Simulation summary

With r²SCAN on r²SCAN+rVV10 geometries, we obtain for a C atom (in C7H20NSi, which has no bond to the surface; bonded to 3 H and C; one of 2 alike) of reacted SiMe3(NEt2) (turned into C7H20NSi (with H from the slab, with no bond to the surface)) on amorphous SiO2 with 4.1 OH per nm² (coverage 0.69 per nm²) (remark: one small patch, and a learned potential made the glass; the surface is metastable, as it has a lower form; other products may be lower) a ground-state partial charge on C from Bader analysis of 0.00 e, a Q_Bader of C (final state, incl. core-hole charge) of -1.09 e, an extra electrons in the adsorbate's Bader volumes with the core hole relative to the ground state (overestimate of charge transfer) of 0.05 and a spread of initial-state C 1s binding-energy shifts over like sites (maximum minus minimum) of 0.34 eV. With r²SCAN on r²SCAN+rVV10 geometries, we obtain for a C atom (in C6H14NSi; bonded to H, N and 2 C; one of 2 alike) of reacted SiH3(NiPr2) (split into C6H14NSi (on O and Ru) and 3 × H (on Ru)) on (2×2)-O_hcp/Ru(0001) at θ_O = 0.25 (adsorbed at a surface density of 0.99 × 10¹⁴ per cm²) (remark: other products may be lower; the hole is probably overscreened in this small cell) a Q_Bader of C (final state, incl. core-hole charge) of -0.69 e and an extra electrons in the adsorbate's Bader volumes with the core hole relative to the ground state (overestimate of charge transfer) of 0.42. With r²SCAN on r²SCAN+rVV10 geometries, we obtain for a C atom (bonded to 3 H and Si; one of 2 alike) of intact adsorbed SiMe2(NMe2)2 on uncovered (110) face of molybdenum (adsorbed at a surface density of 0.89 × 10¹⁴ per cm²) (remark: at best metastable, as a reacted form is lower) a ground-state partial charge on C from Bader analysis of -0.78 e.